{"compound": "(110) Tl2WCl4Br2 surface", "space_group": "C2/m", "system": "11.4 Å thick", "method": "rev-vdW-DF2", "remark": "doubtful: it includes the strain energy of another functional's geometry", "surface energy γ [J/m²]": 0.17}
{"compound": "Ca6IrAg5", "space_group": "Cmmm", "system": "(010) surface, 7.6 Å film", "method": "HSE06 hybrid DFT", "remark": "doubtful: it includes the strain energy of another functional's geometry", "surface energy γ [J/m²]": 0.58}
{"compound": "(001) AgIn4 surface", "space_group": "I4/m", "system": "4.9 Å thick", "method": "PET-OMat-S (machine-learned potential)", "surface energy γ [J/m²]": 0.33}
{"compound": "(110) YSc2Pd3 surface", "space_group": "P4/mmm", "system": "9.4 Å thick", "method": "BEEF-vdW", "remark": "doubtful: it includes the strain energy of another functional's geometry", "surface energy γ [J/m²]": 1.11}
{"compound": "(11-20) TiTa2NbMo4 surface", "space_group": "R-3m", "system": "6.8 Å thick", "method": "HSE06 hybrid DFT", "remark": "doubtful: it includes the strain energy of another functional's geometry", "surface energy γ [J/m²]": 2.84}
{"compound": "(001) Y6Rh5Ga surface", "space_group": "Immm", "system": "7.2 Å thick", "method": "r2SCAN meta-GGA", "surface energy γ [J/m²]": 1.34}
{"compound": "CuIrS2", "space_group": "C2/m", "system": "(100) surface, 5.8 Å film", "method": "PET-OMAD-S (machine-learned potential)", "remark": "doubtful: the cells may differ in a second way, such as a distortion that only some of them made, so their differences needn't come from the stated change", "surface energy γ [J/m²]": 0.95}
{"compound": "(110) ScRhPtZn surface", "space_group": "F-43m", "system": "6.6 Å thick", "method": "DFT (PBEsol)", "surface energy γ [J/m²]": 1.67}
{"compound": "Mo4GaGeC2", "space_group": "P-6m2", "system": "(11-20) surface, 4.6 Å film", "method": "r2SCAN meta-GGA", "surface energy γ [J/m²]": 2.15}
{"compound": "(110) RhAu2Zn3 surface", "space_group": "P4/mmm", "system": "4.3 Å thick", "method": "DFT-LDA", "remark": "doubtful: it includes the strain energy of another functional's geometry", "surface energy γ [J/m²]": 1.87}
{"compound": "(110) CsNa2Bi surface", "space_group": "Fm-3m", "system": "11.5 Å thick", "method": "r2SCAN+D3(BJ)", "remark": "doubtful: it includes the strain energy of another functional's geometry", "surface energy γ [J/m²]": 0.23}
{"compound": "(11-20) LaNiCu2 surface", "space_group": "R3m", "system": "8.2 Å thick", "method": "vdW-DF3-opt1", "remark": "doubtful: it includes the strain energy of another functional's geometry", "surface energy γ [J/m²]": 1.49}
{"compound": "LiO (lithium peroxide)", "space_group": "Pnma", "system": "(110) surface, 7.9 Å thick", "method": "DFT (PBEsol)", "surface energy γ [J/m²]": 0.86}
{"compound": "(001) Sr2Pd surface", "space_group": "Pnma", "system": "14.5 Å thick", "method": "r2SCAN meta-GGA", "surface energy γ [J/m²]": 0.41}
{"compound": "(100) Ga5As4Sb surface", "space_group": "I-4", "system": "18.2 Å thick", "method": "DFT (PBEsol)", "surface energy γ [J/m²]": 0.90}
{"compound": "(11-20) Zn2InSb2 surface", "space_group": "P-3m1", "system": "8.6 Å thick", "method": "r2SCAN meta-GGA", "surface energy γ [J/m²]": 0.44}